With HSE06+rVV10 on r2SCAN+rVV10 geometries, we obtain for one Mo atom on substrate-free monolayer 1H-WSe2 with a W-centred vacancy including three of its first-shell Se atoms (cut from the top face) (remark: the same calculation in r2SCAN+rVV10 missed its lab check) a binding energy at the most stable site, relative to the free atom (positive = bound) of 6.76 eV, an energy at the top of the pass-through barrier, relative to the atom far from the sheet of -5.43 eV, an energy of the most strongly bound site measured from the adatom state on the pristine sheet of -6.00 eV and a relative energy of the pass-through transition state (zero: adatom on pristine sheet) of -4.67 eV.
Calculations on a Ga atom (bonded to 4 O at 1.82 to 1.87 Å) (the higher in coupling of 2 such) in amorphous InGaZnO4 of low density (4.75 g/cm³) (defect-free, quenched sample 5) with r2SCAN (remark: such values missed their lab check; a learned potential made the glass) yield a ⁷¹Ga quadrupole coupling constant (C_Q) of -5.2 MHz and an asymmetry parameter η of the electric field gradient tensor of 0.38.
Calculations on the cyclo-CH(CH2CH3)CH2CH2CH2CH2CH2 adsorption structure on Mo(110) with RPBE//rev-vdW-DF2 (remark: the same calculation in rev-vdW-DF2 missed its lab check) yield a ΔE_ads (negative for stable adsorption) of 0.47 eV and a ΔE_form (ref. CH4(g) and H2(g)) of 6.77 eV.
With harmonic transition-state theory on RPBE//rev-vdW-DF2, we obtain for the carbon-depositing step CH2C* → CH2* + C* on aluminum-terminated Al3Ta(110) a lg(k_fwd/s⁻¹) at 200 °C of -6.8, a lg(k_fwd/s⁻¹) at 300 °C of -3.3, a lg(k_fwd/s⁻¹) at 400 °C of -0.8 and a log10 of the reverse reaction rate per site in s⁻¹ at unit coverages and 300 °C of 3.9.
Calculations on an O atom (bonded to 3 In and 1 Ga at 1.85 to 2.30 Å) in amorphous InGaO_x (In/Ga = 3/1) (defect-free, quenched sample 4) with r2SCAN with semicore states (remark: such values missed their lab check; a learned potential made the glass) yield an oxygen-17 quadrupolar coupling C_Q of 2.37 MHz.
Calculations on interstitial H in amorphous In2O3 (charge -1, with H bonded to In at 1.84 Å, In at 1.99 Å, and 2.50 Å from the nearest O) with r2SCAN (remark: a learned potential made the glass; this method's wavenumbers just missed their lab check) yield a highest harmonic vibrational frequency of H of 1468 cm-1 and a net charge on H by Bader partitioning of -0.44 e.
Calculations on CCCH2O(ads) → CH2CC(ads) + O(ads) on the Cu(111) surface with rev-vdW-DF2 (remark: this method missed its lab check) yield an Ea from the adsorbed reactant of 0.80 eV.
With RPBE, we obtain for hexagonal tungsten carbide (WC) (P-6m2, No. 187) (WC-type structure, in tension along [2-1-10], other stresses relaxed) (remark: the same calculation in r2SCAN missed its lab check) an ideal tensile strength (first maximum of the true stress) of 62.1 GPa.
Calculations on tetragonal intermetallic ZrIn2 (I4_1/amd, No. 141) (r2SCAN structure) with r2SCAN+SOC yield a resistivity–mean free path product for transport along a, constant-λ approximation of 22.4 ×10⁻¹⁶ Ω m², a ρλ along the c axis at constant λ of 33.4 ×10⁻¹⁶ Ω m² and a resistivity × mean free path (constant MFP, based on direction-averaged conductivity) of 25.2 ×10⁻¹⁶ Ω m².
Calculations on scission of SiF3I* into SiF2I* and F* on Si-terminated MnP-type RhSi(011) (cell axes ordered b < a < c) with RPBE//rev-vdW-DF2 (remark: further bonds break past the saddle; the reactant is unbound in this method, so this means little) yield an Ea from the adsorbed reactant of 0.92 eV.
Calculations on Ce-alloyed polar Pca2₁ HfO2 with Ce on 6.25% of cation sites ((001) film at -3% biaxial strain, one quasi-random Hf30Ce2O64 cell, lowest unconstrained path found for polarization reversal in 32 formula units) with r2SCAN+rVV10 (remark: not checked against measurements; the path passes a structure below both polar states) yield a polarization switching barrier of 33.7 meV per formula unit.
With rev-vdW-DF2, we obtain for single Al adatom on a freestanding 1T-SnSe2 monolayer a thermodynamically stable charge state with the Fermi level at mid-gap of 1 e.
Calculations on the etch step (*N)SiF3 + HF(g) → *NH + SiF4(g) (HF breaking the last Si-N back bond; once the site has reacted with 2 HF) on non-crystalline Si3N4 with areal densities of 4.3 fluorine atoms/nm² and 4.3 NH groups/nm² (at the Si that starts bonded to F at 1.57, F at 1.58, F at 1.58 and N at 1.67 Å, whose 1.67 Å bond breaks, 1.16 nm² cell) with transition-state theory on rev-vdW-DF2//r2SCAN+rVV10 (remark: r2SCAN+rVV10 missed its lab check on barriers; its edge-sharing tetrahedra may be unusually reactive; one patch of a glass that a learned potential made; one site of one small amorphous model; the surface is metastable, as it has a lower form) yield a log₁₀ of the barrier-crossing rate (s⁻¹ per free site) from the gas phase at 25 °C and 1 Torr of -7.4, a log₁₀ of the barrier-crossing rate (s⁻¹ per free site) from the gas phase at 250 °C and 1 Torr of -3.4, a log₁₀ of the barrier-crossing rate (s⁻¹ per free site) from the gas phase at 600 °C and 1 Torr of -1.1, a log10 of the elementary-step rate constant in s⁻¹ from the adsorbed state at T = 25 °C of -2.6, a log10 of the elementary-step rate constant in s⁻¹ from the adsorbed state at T = 250 °C of 3.3 and a log10 of the elementary-step rate constant in s⁻¹ from the adsorbed state at T = 600 °C of 6.4.
Calculations on substitutional Pd on the Ru site at the [001](110) unstable stacking fault in cubic intermetallic RuAl (Pm-3m, No. 221) with r2SCAN (remark: this method probably overstates the magnetism) yield a Bader charge on Pd at the site closest to the fault plane of -1.39 e, a shortest interatomic distance from Pd at the site adjacent to the fault plane (closest site) of 2.457 Å, a Bader charge of Pd far from the fault of -1.57 e and a Pd nearest-neighbour distance far from the fault plane of 2.625 Å.
Calculations on F substituting for C adjacent to an O interstitial (F_{C}–O_{i}) in 4H-SiC (4H polytype, charge +1, on the C site with 4 Si at 1.89 Å, atom: Si with 1 F at 1.74 Å and 3 C at 1.83 to 1.86 Å, 1.7 Å from the defect) with r2SCAN ΔSCF (remark: such values missed their lab check; the frozen core may make Si's shifts 10 to 20% too large) yield a Si 2p core-level shift relative to the same site in the perfect crystal of 1.62 eV, a Si 2p XPS chemical shift vs. the mean of all silicon sites in the defect-free crystal of 1.64 eV, an initial-state Si 2p binding-energy shift with respect to the corresponding site in the pristine crystal of 1.50 eV and a ΔEB(Si 2p) due to final-state effects (vs. the same site in the pristine host) of 0.12 eV.
Calculations on the (111) ISF in cubic As1 B1 (F-43m, No. 216) (under 3% tensile strain along the plane's normal, counting the work against that constant stress) with r2SCAN yield a normal displacement across the fault (positive for expansion) of 0.034 Å and a potential energy offset for electrons across the fault, cation-face side minus anion-face side of -0.037 eV.
With ωB97M-V//ωB97X-D3(BJ), we obtain for the gas-phase dissociation Ti(NEt2)2⁺ (rearranged) → Ti(NEt2)⁺ (rearranged) + NEt2 (remark: not checked against measurements) a ΔE of dissociation at 0 K of 3.79 eV.
Calculations on a Ga atom (bonded to 4 O at 1.79 to 1.89 Å) (the higher in coupling of 2 such) in amorphous GaZnO_x (Ga/Zn = 5/1) (defect-free, quenched sample 2) with r2SCAN with semicore states (remark: such values missed their lab check; a learned potential made the glass) yield a ⁷¹Ga quadrupole coupling constant (C_Q) of 21.2 MHz.
With r2SCAN with semicore states, we obtain for a Zn atom (bonded to 4 O at 1.94 to 2.02 Å) (the 2nd highest in coupling of 3 such) in amorphous InZnO_x (In/Zn = 1/3) (defect-free, quenched sample 4) (remark: such values missed their lab check; a learned potential made the glass) a ⁶⁷Zn quadrupolar coupling constant C_Q of -17.2 MHz.
With harmonic transition-state theory on RPBE//rev-vdW-DF2, we obtain for the reaction Al(C2H5)3* → Al(C2H5)2* + C2H5* on Al/Ni-terminated NiAl(110) precovered with 5.3 C2H5 per nm² (0.94 nm² cell) (remark: the layer rearranges into a lower form than its reference; an adsorbed state may be short-lived; counts from the reactant's rearranged layer; the top may be too high, as its layer is in a higher form than the reactant's; may be too fast, as any rise to the separated fragments isn't counted; the reactant is unbound in this method, so this means little) a lg(k_fwd/s⁻¹) at 200 °C of -30.8, a lg(k_fwd/s⁻¹) at 300 °C of -23.8 and a lg(k_fwd/s⁻¹) at 400 °C of -18.9.
Calculations on the reaction Ru(chd)(CO)3 → Ru(chd)(CO)2* + CO (Ru(chd)(CO)3 = tricarbonyl(1,3-cyclohexadiene)ruthenium) at a full inhibitor layer of (dimethylamino)trimethylsilane (bound by SiMe3(NMe2) + H* → SiC3H9* + C2H7N; 0.7 per nm²) on methylated amorphous SiO2 (a model of SiOCH), with 2.8 Si-CH3 and 1.4 OH per nm² (1.45 nm² cell) with rev-vdW-DF2//r2SCAN+rVV10 (remark: not checked against measurements; one patch of a glass that a learned potential made; the slab may have a lower form) yield a transition-state energy relative to the separated reactants of 1.17 eV, an ETS − EIS, with the adsorbed state as initial state (IS) of 1.75 eV and an ETS(inhibited) − ETS(uninhibited), each at its best site of 0.22 eV.
With HSE06 ΔSCF on r2SCAN geometries, we obtain for an O atom (neighbours Ga at 1.87 Å (which has 5 O), In at 2.08 Å (6 O), In at 2.14 Å (5 O); 2.56 Å from the defect) at an O vacancy (charge 0; the missing O was bonded to 3 In and 1 Zn; nearest metals In at 1.7 Å, In at 2.1 Å, Zn at 2.3 Å, In at 2.4 Å and Zn at 3.3 Å) in a-InGaZnO (In:Ga:Zn = 4:1:1) (remark: not checked against measurements; a learned potential made the glass; it may ionize in a larger cell) a ΔEB(O 1s) with respect to the pristine-film O average of 0.26 eV.
Calculations on interstitial N at the coincidence interface of Si-terminated CoSi2(111) with bcc Ta(110) (one solute atom per 1.22 nm², matched at 5:8 surface cells, rotated by 24.7°, Ta strained by 0.5% and -1.5%) with RPBE (remark: the same calculation in r2SCAN missed its lab check; an idealized interface, with no sites tried inside the Ta; the conductor would break within itself first) yield a Rice-Wang strengthening energy per solute atom (positive = strengthening, negative = embrittling), solute remaining on the CoSi2 surface of 2.36 eV.
With r2SCAN+rVV10 on rescaled PBEsol geometries, we obtain for the Al solute atom at the (0001) surface of hexagonal Ru (P6_3/mmc, No. 194) (unreconstructed, with the A step (close-packed, with a square microfacet), on the vicinal (01-19) surface with terraces 10.5 Å wide on average, between A and B steps in turn, one Al per 8.1 Å of step, relative to Al in place of a top-layer Ru atom in the terrace's middle) (remark: not checked against measurements) an E_site (solute replacing Ru at the step edge) of -0.12 eV, a substitutional site energy at a surface-layer Ru position at the step bottom of 0.42 eV, a site energy E_site as an adatom attached to the step edge (bulk reference for the extra host Ru atom) of 0.05 eV and an E_site (solute adatom on the terrace, μ_Ru = E_bulk per atom) of 1.26 eV.
Calculations on the reaction O-H* + MoO2Cl2 → O-MoO2Cl* + HCl at a full inhibitor layer of acetic acid (bound by AcOH + OH* → C2H3O2* + H2O; 3.4 per nm²) on amorphous WO3 with an OH density of 4.1 nm⁻², as a model of native W oxide (1.46 nm² cell, gas at 10 Pa) with transition-state theory on ωB97M-V//r2SCAN+rVV10 (remark: not checked against measurements; an unconfirmed saddle; one patch of a glass that a learned potential made; with estimated vibrations) yield an Arrhenius activation energy of the reaction from the adsorbed state at 400 °C of 1.40 eV, a log10[k(400 °C)/s⁻¹] for the adsorbed precursor state reacting of 2.8, a log10 of the backward rate constant (s⁻¹) at 400 °C of 7.7 and a log10 of the reaction probability per surface collision at 400 °C of -8.7.
Calculations on layered hexagonal (held flat) Al0.75Sc0.25N with Ga on 8.33% of the cation sites (clamped to the wurtzite phase's (0001) plane at -1% biaxial strain, one quasi-random Al32Sc12Ga4N48 cell) with r2SCAN+rVV10 yield an effective coordination number of aluminum of 3.3, a mean bond distance of Al to its bonded neighbours of 1.818 Å, an effective coordination number of gallium of 3.2, a mean bond distance of Ga to its bonded neighbours of 1.837 Å, an effective coordination number of scandium of 4.1 and a mean bond distance of Sc to its bonded neighbours of 2.018 Å.
With HSE06 on r2SCAN geometries, we obtain for an O atom (bonded to 2 In and 1 Ga; 3.91 Å from the defect) at an O vacancy holding one H (charge -1; as H on metal; the missing O was bonded to 2 In and 1 Zn; nearest metals Ga at 1.1 Å, Zn at 1.8 Å, Zn at 2.0 Å, In at 3.3 Å and Zn at 3.4 Å) in a-InGaZnO (In:Ga:Zn = 3:1:1) (remark: such values missed their lab check; a learned potential made the glass; it may ionize in a larger cell; metals trap two of the electrons, and in HSE06 such forms are almost never as stable as charge +1) an oxygen-17 quadrupolar coupling C_Q of 5.67 MHz.
With PBEsol ΔSCF on r2SCAN+rVV10 geometries, we obtain for a C atom (in C2H6ClSi; bonded to 3 H and Si; one of 2 alike) of reacted SiMe2Cl2 (split into C2H6ClSi (on Co) and Cl (on Co and Si)) on bare CoSi2(111), ending in a Si-Co-Si trilayer (coverage 0.91 per nm²) (remark: its lab check passed, but had no case like this; other products may be lower) a BE(C 1s) relative to the Fermi edge with single-line experimental calibration of 283.19 eV.
With r2SCAN, we obtain for an O atom (bonded to 3 In and 1 Zn; 2.73 Å from the defect) at interstitial H (charge -1; as H on metal; nearest metals In at 1.9 Å, In at 2.0 Å, Zn at 3.1 Å, Zn at 3.2 Å and In at 3.3 Å) in amorphous In-Ga-Zn oxide (In:Ga:Zn = 2:1:2) (remark: such values missed their lab check; a learned potential made the glass; the structure isn't a minimum in HSE06; usually not the lowest form at this charge) an oxygen-17 quadrupolar coupling C_Q of 3.40 MHz and an asymmetry parameter η of the electric field gradient tensor of 0.30.
With RPBE//rev-vdW-DF2, we obtain for the reaction AlH2I(a) → AlHI(a) + H(a) on Al-terminated γ-TiAl(110) a TS energy vs. gas-phase reactant of -1.52 eV.
Calculations on Na substituting for Mg (Na_{Mg}) in magnesium oxide (MgO) (charge -1, no free-carrier scattering, 1e20 defects/cm³) with HSE06 (partly with r2SCAN force constants) + T-matrix and Boltzmann transport (remark: the same calculation in r2SCAN missed its lab check on dopants that give free carriers; the defect's scattering is probably a little low) yield a κL at 200 K of 81.8 W/(m·K), a κL at 400 K of 37.2 W/(m·K) and a κL at 600 K of 23.4 W/(m·K).
With r2SCAN ΔSCF, we obtain for a Zn atom (neighbours O at 1.94, 1.95 and 2.14 Å; H at 1.67 Å; nearest metal Ga at 3.02 Å; 1.67 Å from the defect) at an O vacancy holding one H (charge +1; as H on metal; the missing O was bonded to 1 In, 1 Ga and 2 Zn; nearest metals Ga at 1.8 Å, Zn at 1.9 Å, In at 2.4 Å, Zn at 2.6 Å and Ga at 3.6 Å) in a-InGaZnO (In:Ga:Zn = 1:3:2) (remark: not checked against measurements; a learned potential made the glass; without the cell's charged background, about 0.2 eV higher per unit of positive charge) a ΔEB(Zn 2p) with respect to the pristine-film Zn average of 0.31 eV.